First-principles data

Compound & Symmetry & Theory & Result \\
\hline
ordered Ge$_{0.5}$Si$_{0.5}$O$_2$ & P2$_1$/c & PBE0+D3(BJ) & computed smallest direct gap 4.814 eV \\
Fe$_2$BiSb$_2$O$_7$ & P2$_1$ & DFT (r2SCAN) & magnetic moment 0.07 μB/atom \\